Computed values

| compound | space group | system | method | remark | result | experiment |
|---|---|---|---|---|---|---|
| CrMoN2 | Cc | - | LDA | doubtful | D(E) averaged from about 0.4 eV below to about 0.4 eV above EF 0.510 states/eV per atom | - |
| TaNb4VN6 | P4/mmm | at 2.5 GPa | WC | - | D(E) averaged from about 0.4 eV below to about 0.4 eV above EF 0.506 states/eV per atom; DOS spin polarization near EF 7.96 %; maximum spin magnetic moment on a single atom 1.005 μB | - |
| Nb4CN3 | Cmm2 | - | BLYP | - | D(E) averaged from about 0.4 eV below to about 0.4 eV above EF 0.339 states/eV per atom | - |
| Li2SrTa2Te7 | I4/mmm | - | r²SCAN | - | D(E) averaged from about 0.4 eV below to about 0.4 eV above EF 0.395 states/eV per atom | - |
| Sn4S3Se5 | P3m1 | - | r²SCAN | - | D(E) averaged from about 0.4 eV below to about 0.4 eV above EF 0.340 states/eV per atom | - |
| RuPtAg2Al8 | C2 | on the lattice of RuPtCu2Al8 | PBEsol | - | D(E) averaged from about 0.4 eV below to about 0.4 eV above EF 0.425 states/eV per atom | - |
| IrCu3Al8 | C222 | +3% biaxial strain in the (010) plane | PBE | - | D(E) averaged from about 0.4 eV below to about 0.4 eV above EF 0.400 states/eV per atom; mean in-plane stress σ∥ (positive = tensile) 4.468 GPa | - |
| ordered Hf0.25Ti0.75Si | Pmn2_1 | -1.5% biaxial strain in the (001) plane | PBEsol | doubtful: the average over energy may be far from the value at the Fermi level itself, and can even change the other way | D(E) averaged from about 0.4 eV below to about 0.4 eV above EF 0.349 states/eV per atom | - |
| PdNi3Si8 | Cmmm | - | PBE | - | D(E) averaged from about 0.4 eV below to about 0.4 eV above EF 0.310 states/eV per atom | - |
| Ge4SSe7 | Pm | - | TPSS | - | D(E) averaged from about 0.4 eV below to about 0.4 eV above EF 0.234 states/eV per atom | - |
| PdNi7Si4 | P-3m1 | at 5 GPa | BLYP | - | D(E) averaged from about 0.4 eV below to about 0.4 eV above EF 0.481 states/eV per atom | - |
| Ir5Sn7 | I4mm | -4.5% biaxial strain in the (001) plane | r²SCAN | - | D(E) averaged from about 0.4 eV below to about 0.4 eV above EF 0.251 states/eV per atom; strain energy Es 93.58 meV per atom; mean in-plane stress σ∥ (positive = tensile) -18.00 GPa | - |
| Co3Ni2Si10 | Immm | -1% biaxial strain in the (100) plane | PBE | doubtful: the k-mesh, or the interpolation on it, may be too coarse | D(E) averaged from about 0.4 eV below to about 0.4 eV above EF 0.214 states/eV per atom | - |
| PbSiGe2 | R3m | - | PBE | - | D(E) averaged from about 0.4 eV below to about 0.4 eV above EF 0.167 states/eV per atom; energy per atom referenced to the P-4m2 atomic arrangement 15.85 meV per atom | - |
| HfNb2N3 | P2/m | at 15 GPa | PBE | - | D(E) averaged from about 0.4 eV below to about 0.4 eV above EF 0.391 states/eV per atom | - |
| S | Pmma | - | PBEsol | - | D(E) averaged from about 0.4 eV below to about 0.4 eV above EF 0.429 states/eV per atom | - |
| CuAl2-type chromium diantimonide | I4/mcm | spins alternating (100) planes | MS2 | - | D(E) averaged from about 0.4 eV below to about 0.4 eV above EF 0.700 states/eV per atom; maximum spin magnetic moment on a single atom 2.360 μB | CrSb2 (phase not stated): ordered moment = 1.94 μB (for Cr, 4 K, neutron diffraction) |
| TiCo4Ni3Si4 | Pm | - | PBE | - | D(E) averaged from about 0.4 eV below to about 0.4 eV above EF 0.735 states/eV per atom | - |
| Au2CuSn3 | P6_3/mmc | - | rev-vdW-DF2 | - | D(E) averaged from about 0.4 eV below to about 0.4 eV above EF 0.344 states/eV per atom | - |
| ordered Ta0.5Nb0.5O2 | Pmmm | +1% uniaxial strain along [010] | rVV10 | - | D(E) averaged from about 0.4 eV below to about 0.4 eV above EF 0.411 states/eV per atom | - |
| ZrAl5C6 | C2/m | +1.5% shear strain between [010] and [001] | PBE | - | D(E) averaged from about 0.4 eV below to about 0.4 eV above EF 0.527 states/eV per atom; strain energy Es 0.439 meV per atom; shearing stress 0.885 GPa | - |
| IrCo3 | P-6m2 | - | r²SCAN | - | D(E) averaged from about 0.4 eV below to about 0.4 eV above EF 0.867 states/eV per atom; maximum spin magnetic moment on a single atom 1.892 μB | - |
| W2Zr2Se7Te | P3m1 | - | PBE | - | D(E) averaged from about 0.4 eV below to about 0.4 eV above EF 0.306 states/eV per atom | - |
| Hf3CN2 | P6_322 | +0.8% biaxial strain in the (0001) plane | TPSS | - | D(E) averaged from about 0.4 eV below to about 0.4 eV above EF 0.281 states/eV per atom | - |